Calculated properties

With DFT-r2SCAN, we obtain for a selenium atom occupying an oxygen lattice site in trigonal yttrium oxide fluoride a d_min(Se–Y), q = -4 of 2.61 Å and a Se dopant offset from the lattice site at q = -4 of 0.49 Å.